[PBEsol] orthorhombic Mn2AlGaGe2 (space group Imma, #74): mixing energy relative to MnGaGe and MnAlGe in the P4/nmm structure = 0.121 meV atom⁻¹, Poisson's ratio (Voigt–Reuss–Hill average) = 0.293, polycrystalline longitudinal sound velocity = 5.763 km s⁻¹, speed of sound (shear waves, polycrystal) = 3.118 km s⁻¹, Θ_D (elastic) = 425.9 K